Computed values

Q: What does LAK on r²SCAN geometries give for an In atom (bonded to 6 O; 3.65 Å from the defect) at an O vacancy (charge +2; the missing O was bonded to 1 In and 3 Zn; nearest metals In at 2.1 Å, Zn at 2.3 Å, Zn at 2.5 Å, Zn at 2.8 Å and Ga at 3.4 Å) in amorphous In-Ga-Zn oxide (In:Ga:Zn = 1:1:2) (remark: such values missed their lab check, which had only other elements; a learned potential made the glass)?
A: The quadrupole coupling C_Q of ¹¹⁵In is -286 MHz.

Q: What does ωB97M-V/C-PCM//B3LYP-D4 give for SiGe cluster model Ge(SiH3)F2-H undergoing Ge-H oxidation by aqueous HO2⁻ (1 M etchant, +3 explicit H2O, multi-step oxidation) (remark: this method missed its lab check; no saddle was found, so a constrained structure stands in for it)?
A: The Gibbs energy of the first transition state relative to the separated reactants (Ge-O forms, 25 °C) is 12.5 kJ/mol.

Task: estimate the one-shot HSE06 on r²SCAN+rVV10 orbitals and geometries result for a free-standing (-101) film of 10 cation layers cut from monoclinic (P21/c) Hf0.5Zr0.5O2 (Hf and Zr in alternate planes, bare) (remark: this method missed its lab check; the k-mesh can miss a band edge).
Answer: ionisation energy (from the bulk band edge, mean of both faces) 7.62 eV

Task: estimate the HSE result for an O atom (bonded to 3 Hf at 2.01 to 2.18 Å; 3.7 Å from the defect's centre; 3.1 Å into the amorphous HfO2 from the interface) at an O vacancy (charge +1; spin moment 1 μB; 0.9 Å into the amorphous HfO2 from the interface) in a stack of HfO2 on Si(001) (remark: one small model of the interface).
Answer: intrinsic-atomic-orbital (IAO) charge of O (ground state) -0.75 e